DFT results

crystal; system; method; remark; mean formation energy per adsorbate (6.9 per nm², against I2(g)) [eV]; mean formation energy per adsorbate (7.9 per nm², against I2(g)) [eV]; mean formation energy per adsorbate (8.9 per nm², against I2(g)) [eV]
an adlayer of atomic I on Al/Ru-terminated RuAl(110); 1.01 nm² cell; RPBE//rev-vdW-DF2; not checked against measurements; -1.22; -1.05; -0.72